When Ba2MgSeO6 (space group Fm-3m, cubic) is calculated with DFT-PBEsol (remark: without LO-TO splitting), the top optical phonon is 664 cm⁻¹.

When Mo4CoP (space group I422) is calculated with PET-OMat-S (machine-learned potential) (remark: without LO-TO splitting), the top optical phonon is 379 cm⁻¹.

We ran DFT-PBEsol on Hg2Zn4S5Se (space group R3m) (+2% biaxial strain in the (0001) plane) (remark: without LO-TO splitting) and found that its top optical phonon is 325 cm⁻¹.

When the tin sulfide Sn2S5 (space group C2/m, monoclinic) is calculated with hybrid DFT (HSE06) (remark: without LO-TO splitting), the top optical phonon is 490 cm⁻¹.

We ran DFT-PBEsol on the sodium tantalum nitride NaTaN2 (space group R-3m, rhombohedral) (remark: without LO-TO splitting) and found that its top optical phonon is 664 cm⁻¹.

When W2SeS2Te (space group Cm) (+0.5% uniaxial strain along [001]) is calculated with r2SCAN+rVV10 (remark: without LO-TO splitting), the top optical phonon is 416 cm⁻¹.

When CsMgZnBO3Br2 (space group R3, rhombohedral) is calculated with DFT-PBEsol (remark: without LO-TO splitting), the top optical phonon is 1244 cm⁻¹.

When Na2LaInTe4 (space group P2/m) is calculated with DFT-PBEsol (remark: without LO-TO splitting), the top optical phonon is 161 cm⁻¹.

We ran PET-OMat-S (machine-learned potential) on Ga5AlN4As2 (space group P3m1) (remark: without LO-TO splitting) and found that its top optical phonon is 591 cm⁻¹.

We ran DFT-PBEsol on intermetallic Ta2AuZn (space group P4/mmm, tetragonal) (remark: without LO-TO splitting) and found that its top optical phonon is 235 cm⁻¹.

We ran hybrid DFT (HSE06) on the zirconium copper germanide ZrCuGe2 (space group P4/nmm, tetragonal) (remark: without LO-TO splitting) and found that its top optical phonon is 247 cm⁻¹.

When Ag2Ga2SSe3 (space group C2, monoclinic) (+1.6% biaxial strain in the (001) plane) is calculated with SevenNet-0 (machine-learned potential) (remark: without LO-TO splitting), the top optical phonon is 285 cm⁻¹.